Calculated properties

crystal	system	functional	remark	solute binding energy at the most stable site relative to an interstitial site in bulk Mo, negative if bound [eV]
hydrogen at the Σ13 (510)[001] symmetric tilt boundary of body-centered cubic Mo	areal solute density 1/0.76 nm⁻²	GGA-PBEsol	the same calculation in r2SCAN missed its lab check	-1.05